First-principles data

Crystal  Space group  System  Method  Result
LiSbS2  R-3, no. 148  -  hybrid DFT (HSE06)  ε_inf 6.97; n 2.64; linear birefringence 0.370; reflectance in the transparent region below the gap 0.203; αe 14.1 Å³ per formula unit
Sr2Cu(BO3)2  P2_1/c, no. 14  temperature: 600 K  DFT (r2SCAN)  lattice thermal conductivity κL of an individual 100 nm crystallite along the a axis 1.3 W/mK; intragranular κ_lat along the b axis (grain size 100 nm) 1.8 W/mK; c-axis lattice thermal conductivity of a single 100 nm grain 1.7 W/mK
Mg3MoN4  Pmn2_1, no. 31  -  DFT (r2SCAN)  highest longitudinal piezoelectric constant e 1.34 C/m²; maximum d33 over all directions 15.5 pC/N; largest piezoelectric shear constant d 17.2 pC/N; abs(dh) 3.8 pC/N; highest longitudinal piezoelectric coefficient g 126 mV m/N; largest electromechanical coupling k_t² 10.7 %
Cd4ZnO5  I4  electrons  HSE06+SOC  maximum power factor divided by relaxation time at 300 K 1.7 ×10¹⁰ W/(m K² s); maximum power factor divided by relaxation time at 600 K 4.7 ×10¹⁰ W/(m K² s); maximum power factor divided by relaxation time at 900 K 8.6 ×10¹⁰ W/(m K² s)